First-principles data

* AgCu$_{2}$Bi [#216], lattice fixed to that of AgCu$_{2}$Sn: DFT (PBE) calculated band gap 0.00 eV
* SrCaCd$_{2}$O$_{4}$ [#123]: MACE-MPA-0 (machine-learned potential) (remark: without LO-TO splitting) top optical phonon 547 cm⁻¹
* Sr2SnPbO6 [P4mm]: SevenNet-0 (machine-learned potential) shear modulus (Hill average) 53.18 GPa, Young's modulus (Hill average) 136.5 GPa, energy relative to the Pmm2 structure -0.42 meV/atom, Poisson's ratio (Hill average) 0.283, longitudinal speed of sound in a polycrystal 5.156 km/s, transverse speed of sound in a polycrystal 2.835 km/s
* Al$_{3}$PAsSb [#156]: r2SCAN0 calculated smallest direct gap 2.359 eV